formula	system	functional	remark	binding energy (positive if bound) relative to interstitial F 8.6 Å into the In0.5Ga0.5As (Fermi level at the VBM of In0.5Ga0.5As) [eV]	binding energy (positive if bound) relative to interstitial F 8.6 Å into the In0.5Ga0.5As (Fermi level at mid-gap of In0.5Ga0.5As) [eV]	binding energy (positive if bound) relative to interstitial F 8.6 Å into the In0.5Ga0.5As (Fermi level at the CBM of In0.5Ga0.5As) [eV]
As dangling bond (backed by one As, one Ga and one In) with added F near the interface of Al2O3 on As-terminated In0.5Ga0.5As(001)	1.3 Å from interface 2 on the In0.5Ga0.5As side, bottom As-terminated In0.5Ga0.5As(001) surface in contact with Al2O3	r²SCAN	one site in one model; the site was built around H, so may be tight; a lower structure may be missing; the passivant doesn't stay bonded at the defect; the defect moves or rebonds away from this site; not checked against measurements	1.12	1.08	1.08